We ran r²SCAN on r²SCAN+rVV10 geometries on the reaction Si-O + H2 → Si-H + H-O of one molecule with one Si-O bond in normal-density amorphous SiO2 generated by bond switching (at one 1.61 Å bond picked as typical, with the attacked Si bonded to 4 O, and the leaving O to 2 Si at an angle of 146° to the bond) (remark: barely checked against measurements; the glass is a bond-switching model; probably about 0.2 eV too low, to judge by coupled cluster on molecules) and found that its TS energy (relative to the isolated molecule and bare glass) is 2.62 eV and its activation energy Ea from the lowest-energy pre-reaction state at the bond is 2.45 eV.

We ran LAK on r²SCAN geometries on an H atom (of a hydroxyl; nearest O at 0.970 and 2.23 Å; its O has Zn at 1.95 Å (which has 4 O), Zn at 2.03 Å (5 O), In at 2.40 Å (5 O)) at interstitial H (charge -1; as a hydroxyl; nearest metals Zn at 2.5 Å, Zn at 2.5 Å, In at 2.7 Å, Ga at 2.7 Å and Zn at 3.2 Å) in In-Ga-Zn oxide (amorphous, 2:1:3 metal atomic ratio) (remark: such values missed their lab check, which had only other elements; a learned potential made the glass; it may ionize in a larger cell; metals trap two of the electrons, and in HSE06 such forms are almost never as stable as charge +1) and found that its C_Q(²H) is 0.286 MHz and its asymmetry parameter η of the electric field gradient tensor is 0.06.

When a free-standing (101) film of 6 cation layers cut from tetragonal (P42/nmc) HfO2 (indexed on a 3.6 × 3.6 × 5.2 Å cell, with 2 H2O taken up on each face, doped with 1 Al for Hf and 1 interstitial H per 45 Å² cell, dopants in the second cation layer at the face with the lower vacuum level before doping) is calculated with r²SCAN on r²SCAN+rVV10 geometries (remark: the same calculation in r2SCAN+rVV10 missed its lab check; the doped film is only metastable; the doped film is only metastable with the dopants in the middle), the dopant site energy relative to the mid-film position (negative = more stable) is -0.408 eV per Al.

When the reaction CH3C* → CH3* + C* on Al/Cu-terminated η2-CuAl(001) (axes b < c < a) is calculated with harmonic transition-state theory on RPBE//rev-vdW-DF2, the log10 of the forward rate coefficient in s⁻¹ at 200 °C is -6.4, the log10 of the forward rate coefficient in s⁻¹ at 300 °C is -3.0, the log10 of the forward rate coefficient in s⁻¹ at 400 °C is -0.7 and the log10 of the site-normalized backward rate constant in s⁻¹ at unit coverages, 300 °C is -2.0.

When an O atom (bonded to 2 Ga and 1 Zn; 2.88 Å from the defect) at an O vacancy (charge 0; the missing O was bonded to 1 In and 2 Ga; nearest metals Ga at 1.6 Å, Ga at 1.6 Å, In at 2.9 Å, Ga at 3.1 Å and Zn at 3.1 Å) in In-Ga-Zn oxide (amorphous, 1:2:1 metal atomic ratio) is calculated with LAK on r²SCAN geometries (remark: such values missed their lab check; a learned potential made the glass), the electric quadrupole coupling constant C_Q of the O-17 nucleus is -4.82 MHz.

We ran r²SCAN on tantalum(IV) carbide (TaC) (Fm-3m, #225) (in tension along [110], other stresses relaxed) and found that its separation of the tantalum–carbon neighbours most extended by the load at 0% applied tensile strain is 2.231 Å, its separation of the tantalum–carbon neighbours most extended by the load at 1% applied tensile strain is 2.238 Å, its separation of the tantalum–carbon neighbours most extended by the load at 2.5% applied tensile strain is 2.249 Å, its separation of the tantalum–carbon neighbours most extended by the load at 5% applied tensile strain is 2.269 Å and its separation of the tantalum–carbon neighbours most extended by the load at 7.5% applied tensile strain is 2.290 Å.

When solid Na4(C8H6F6NO)4 (C8H6F6NO has SMILES C=CCN=C(C=C([O-])C(F)(F)F)C(F)(F)F) (molecular crystal, space group P21/c, 4 formula units per primitive cell, an ordered model of a disordered crystal) is calculated with rev-vdW-DF2, the intermolecular d_min(F···C) is 3.01 Å and the intermolecular d_min(Na···F) is 2.74 Å.

When the vacancy-gallium pair (VAl–GaAl) in alpha-aluminum(III) oxide (R-3c, #167) (charge 0, spin 3/2, about C1 symmetry, nucleus: O with 3 Al at 1.86 to 1.93 Å, 3.28 Å from the atom with the most spin) is calculated with PBEsol on HSE06 geometries (remark: a state with opposed spins is lower; the ground state is unsure), the isotropic hyperfine parameter a for ¹⁷O is -8.65 MHz, the ¹⁷O anisotropic hfi parameter (A∥ − a)/2 is -30.2 MHz, the quadrupolar coupling constant χ of oxygen-17 is -8.70 MHz and the integrated spin magnetization in the atom's Voronoi volume is 0.589 electrons.

When Ta substituting for Al at the Σ11 (113)[1-10] symmetric tilt grain boundary in L12 Al3Sc (substituting for Al 2.6 Å from the boundary plane, one solute atom per 1.11 nm²) is calculated with r²SCAN (remark: not checked against measurements), the energy of the segregated solute minus that of the solute on a substitutional site in bulk Al3Sc is -0.10 eV.

We ran BEEF-vdW on rescaled rev-vdW-DF2 geometries on H ingress at the Sc-terminated (010) face of ScSi (axes c < a < b, the most weakly bound atom of an adsorbed layer of 10.3 H atoms/nm² (6 per cell), with the others left on the surface, from its most stable site on the surface to that up to 2.15 Å deep) (remark: not checked against measurements) and found that its overall electronic energy barrier (w/o ZPVE) is 1.03 eV.

We ran HSE06-D3(BJ)//r²SCAN+rVV10 on the ligand transfer F* + Al(CH3)3 → CH3* + AlF(CH3)2, which hands CH3 to a top Zr atom (originally bonded to 6 F; already with 1 CH3 in place of as many F) on (100)-oriented β-ZrF4 surface (1.54 nm² cell) (remark: r2SCAN+rVV10 missed its lab check on barriers; a lower path may exist; a more strongly bound state lies off this path; the product has a lower form) and found that its overall barrier height with desorption, max(Ej − Ei) for state j after state i is 1.91 eV.

We ran G0W0@ωB97X-D3(BJ)//ωB97X-D3(BJ) on gaseous PdCp2 (name: bis(cyclopentadienyl)palladium) (remark: not checked against measurements; a ground state's spin is unsure) and found that its binding energy of occupied level 7, counted from the highest, with levels of like energy grouped is 11.5 eV, its binding energy of occupied level 8, counted from the highest, with levels of like energy grouped is 12.3 eV, its binding energy of occupied level 9, counted from the highest, with levels of like energy grouped is 12.7 eV, its binding energy of occupied level 10, counted from the highest, with levels of like energy grouped is 12.9 eV, its binding energy of occupied level 11, counted from the highest, with levels of like energy grouped is 13.4 eV and its binding energy of occupied level 12, counted from the highest, with levels of like energy grouped is 13.6 eV.

When B on Si's site next to Cl on C's site in 4H-SiC (P63mc) (4H polytype, charge +1, spin 1/2, on the hexagonal site of C and the quasi-cubic site of Si, about C1 symmetry, nucleus: Si with 4 C at 1.89 to 1.91 Å and 1 Si at 2.64 Å, 2.64 Å from the atom with the most spin) is calculated with DD-PBE0 on HSE06 geometries (remark: the isotropic part lacks core polarization), the ²⁹Si Fermi contact term is -1.84 MHz and the silicon-29 dipolar hyperfine coupling constant (A∥ − A_iso)/2 is -1.50 MHz.

When the reaction SiHBr2* → SiBr2* + H* on Si-terminated hexagonal MoSi2(10-11) is calculated with optB88-vdW//rev-vdW-DF2 (remark: the same calculation in rev-vdW-DF2 missed its lab check; the surface itself rearranges; a bond is so stretched that an adsorbate may be little more than its pieces; no saddle, as the path falls straight to the products), the barrier along the proposed path, relative to the adsorbed reactant is 0.13 eV.

We ran r²SCAN-D4//ωB97X-D3(BJ) on the Al(N(CH3)2)3·CH3SH reactant complex preceding gas-phase protolysis to Al(N(CH3)2)2(CH3S) + HN(CH3)2 (singlet) (remark: not checked against measurements) and found that its H(298 K) − ΣH(free reactants, 298 K) is -46.3 kJ mol⁻¹.

We ran HSE06 on the silicon-iron pair (SiGa–FeGa) in gallium mononitride (GaN) (charge +1, spin 5/2, about C1 symmetry) and found that its total spin-up minus spin-down population of the Fe atoms is 4.14 electrons, its total spin-up minus spin-down population of the Ga atoms is 0.10 electrons, its total spin-up minus spin-down population of the N atoms is 0.75 electrons and its total spin-up minus spin-down population of the Si atoms is 0.01 electrons.

We ran r²SCAN on an O atom (bonded to 2 In and 1 Ga; 3.09 Å from the defect) at an O vacancy (charge +2; the missing O was bonded to 2 In and 1 Ga; nearest metals Ga at 2.0 Å, In at 2.4 Å, In at 2.4 Å, Zn at 3.1 Å and Ga at 3.3 Å) in In-Ga-Zn oxide (amorphous, 2:1:2 metal atomic ratio) (remark: not checked against measurements; a learned potential made the glass; without the cell's charged background, about 0.2 eV higher per unit of positive charge; with the core hole its sign may differ) and found that its initial-state ΔBE(O 1s) vs. the O mean in the defect-free film is -0.19 eV and its change in the atom's initial-state O 1s binding energy on introducing the defect is 0.21 eV.

We ran DD-PBE0 on HSE06 geometries on the niobium-aluminum pair (NbHf–AlHf) in monoclinic hafnium(IV) oxide (P21/c, #14) (charge +1, spin 1/2, about C1 symmetry) (remark: a lower, rearranged state exists) and found that its total spin-up minus spin-down population of the Al atoms is -0.01 electrons, its total spin-up minus spin-down population of the Hf atoms is -0.02 electrons, its total spin-up minus spin-down population of the Nb atoms is 0.00 electrons and its total spin-up minus spin-down population of the O atoms is 1.03 electrons.

We ran r²SCAN ΔSCF on an O atom (neighbours Ga at 1.83 Å (which has 4 O), Zn at 1.98 Å (4 O), Zn at 2.02 Å (4 O), Zn at 2.27 Å (4 O); 2.4 Å from the defect) at interstitial H (charge -1; as H on metal; nearest metals Zn at 1.7 Å, Zn at 1.8 Å, Zn at 1.9 Å, Zn at 2.4 Å and Ga at 3.1 Å) in In-Ga-Zn oxide (amorphous, 1:3:6 metal atomic ratio) (remark: not checked against measurements; a learned potential made the glass; usually not the lowest form at this charge; includes a lasting rearrangement of the glass; without the cell's charged background, about 0.2 eV higher per unit of positive charge) and found that its oxygen 1s core-level binding energy minus its mean value in the film without defects is -0.14 eV.

We ran HSE06 ΔSCF on r²SCAN+rVV10 geometries on an In atom (in C2H6In; bonded to 2 C, and to 2 O of the surface) of the adsorbed product of the step O-H* + InMe3 → O-InMe2* + CH4 on AlN(10-10), with one OH on each top Al and one H on each top N (coverage 1.08 per nm²) (remark: not checked against measurements; the surface is metastable, as it has a lower form; the product may have lower forms) and found that its XPS chemical shift of In 3d5/2 referenced to In bound to 3 C in gaseous In(CH3)3 is -1.22 eV.

When gaseous Rh(NH2)3 (name: triamidorhodium) is calculated with binary-encounter-Bethe (BEB) theory on G0W0 levels//ωB97X-D3(BJ) (remark: not checked against measurements), the ionization rate constant Kiz for Maxwellian electrons at Te = 2 eV is 1e-15 m³/s, the ionization rate constant Kiz for Maxwellian electrons at Te = 3 eV is 6.2e-15 m³/s, the ionization rate constant Kiz for Maxwellian electrons at Te = 5 eV is 3.1e-14 m³/s and the ionization rate constant Kiz for Maxwellian electrons at Te = 10 eV is 1.3e-13 m³/s.

We ran r²SCAN on Co diffusion along the Σ27 (115)[1-10] symmetric tilt grain boundary in fcc Cu (remark: this method missed its lab check) and found that its activation enthalpy of diffusion in the [1-10] direction, including any defect formation enthalpy is 1.47 eV and its activation enthalpy of diffusion in the [55-2] direction, including any defect formation enthalpy is 1.69 eV.

We ran r²SCAN on an O atom (bonded to 2 In and 2 Zn; 3.81 Å from the defect) at interstitial H (charge +1; as a hydroxyl; nearest metals Zn at 2.4 Å, Zn at 2.5 Å, Zn at 2.5 Å, In at 2.6 Å and Zn at 2.6 Å) in a-InZnO (In:Zn = 1:2) (remark: not checked against measurements; a learned potential made the glass; without the cell's charged background, about 0.2 eV higher per unit of positive charge; with the core hole its sign may differ) and found that its initial-state ΔBE(O 1s) vs. the O mean in the defect-free film is 0.20 eV and its change in the atom's initial-state O 1s binding energy on introducing the defect is 0.11 eV.

When grain-boundary diffusion of Ge along the Σ11 (113)[1-10] symmetric tilt boundary of fcc Rh is calculated with r²SCAN (remark: this method missed its lab check), the energy of Ge in the substitutional position above its ground-state configuration there is 0.00 eV, the ΔE(Ge_Rh–V_Rh) vs. the lowest-energy Ge configuration there is 1.32 eV and the interstitial or interstitialcy Ge defect energy, with the most stable Ge state there as zero is 2.13 eV.

We ran GGA-PBEsol on the band of the antisymmetric deformation of CH3 bonded to N (the lower in wavenumber of 2 such; one mode per cell) at the reacting site after the step Ti(NMe2)4 → Ti(NMe2)3* + NMe2* on Ru(0001), with a quarter layer of O in hcp hollows (2×2) (1.0 nm² cell) (remark: not checked against measurements; the product may have lower forms) and found that its IR intensity per cell with the field normal to the surface is 0.0 km/mol.

When an O atom (bonded to 4 Zn; to 1 In and 3 Zn without the defect; 3.24 Å from the defect) at an O vacancy (charge +2; the missing O was bonded to 3 In and 1 Zn; nearest metals In at 2.0 Å, Zn at 2.3 Å, In at 2.4 Å, In at 2.7 Å and In at 3.5 Å) in a-InZnO (In:Zn = 1:3) is calculated with r²SCAN (remark: not checked against measurements; a learned potential made the glass; includes a lasting rearrangement of the glass; without the cell's charged background, about 0.2 eV higher per unit of positive charge; with the core hole its sign may differ), the initial-state ΔBE(O 1s) vs. the O mean in the defect-free film is 0.09 eV and the change in the atom's initial-state O 1s binding energy on introducing the defect is 0.20 eV.

We ran HSE06 on vacancy-assisted diffusion of substitutional magnesium on zinc sites in zinc-blende ZnS (F-43m, #216) (path: the lowest for long-range travel, charge -2) (remark: a rival form or path lies close; not checked against measurements) and found that its minimum eigenvalue of ΔPij = Pij(saddle) − ⟨Pij(ground state)⟩, averaged over orientations, P being the elastic dipole tensor (positive for expansion) is -5.3 eV, its intermediate principal value of the saddle-point elastic dipole tensor relative to the orientation-averaged ground state (positive = expansive) is -1.5 eV and its largest principal value of the saddle-point elastic dipole tensor relative to the orientationally averaged ground-state dipole tensor (positive for lattice expansion) is 2.3 eV.

We ran r²SCAN on an O atom (bonded to 3 In and 1 Ga at 1.87 to 2.35 Å) in amorphous In-Ga oxide (In:Ga = 1:1) (defect-free, quenched sample 5) (remark: such values missed their lab check; a learned potential made the glass) and found that its electric quadrupole coupling constant C_Q of the O-17 nucleus is -2.04 MHz and its asymmetry parameter η of the electric field gradient tensor is 0.74.

We ran HSE06 on a chromium substitutional on silicon (CrSi) in sinoite (disilicon dinitride oxide) (remark: this method missed its lab check on levels) and found that its 0–0 transition energy for electron capture starting from charge state 0 is 3.30 eV, its E_rel (e⁻ capture at q = 0) is 1.21 eV, its mean phonon energy ħω for electron capture at q = 0 is 106 meV, its HR factor S, lower limit (e⁻ capture, charge state 0) is 11.4, its classical electron capture barrier ΔEb (initial charge 0) is 0.91 eV and its photoluminescence peak energy for radiative recombination of a conduction-band electron with the defect in charge state 0 is 2.10 eV.

When a Co atom (in C11H10Co2O5; bonded to 5 C, and to Al of the surface) of the adsorbed product of the step CCTBA → CO* + C11H10Co2O5* (CCTBA dissociates at its Co-C bond) on pristine Al(111) (coverage 0.91 per nm²) is calculated with RPBE ΔSCF on r²SCAN+rVV10 geometries (remark: not checked against measurements; the product may have lower forms; less sure for a transition metal in a compound), the core-level Co 2p3/2 binding-energy shift (relative to Co bonded to 5 C and Co in gaseous CCTBA, after adding the adsorbate-free surface's work function) is -2.36 eV.

We ran ωB97M-V//r²SCAN+rVV10 on the reaction Sc(CF3COO)* + 2 F* → Sc vacancy + ScF2(CF3COO)(g) at a top Sc atom (originally bonded to 5 F) on ScF3(100) at its fivefold site (1.62 nm² cell) (remark: not checked against measurements; includes a rearrangement of the surface; the vacancy's form may be peculiar to r2SCAN+rVV10) and found that its desorption energy (E_des) of the etch product is 5.93 eV.

We ran HSE06 ΔSCF on a Hf atom (bonded to 5 O at 2.03 to 2.37 Å and 1 N at 2.12 Å; bonded to the added N; 0.5 Å into the amorphous HfO2 from the interface) at an O vacancy with added N (charge -1; at the interface) in a stack of bilayer of a-HfO2 on top of a-In2O3 (remark: atoms' shifts narrowly missed their lab check; one small model of the interface; the frozen core made Hf's shifts 21% too large in test molecules) and found that its Hf 4f binding energy shift with respect to the same atom without the defect is -0.66 eV.